DFT results

We ran DFT-PBEsol on DyCuNiGe2 (I-4m2) and found that its formation enthalpy is -0.62 eV per atom.